Within r2SCANh, GaB<sub>2</sub>P<sub>2</sub>Sb (P3m1) (20 GPa) (remark: doubtful: the step to a band edge, which was taken from another method's bands, may not hold here) is found to have a theoretical electronic band gap of 0.37 eV.

Within HSEsol, 2H-TaS<sub>2</sub> (P6<sub>3</sub>/mmc) ((0001)-plane biaxial strain: +1.5%) is found to have a theoretical electronic band gap of 0.00 eV.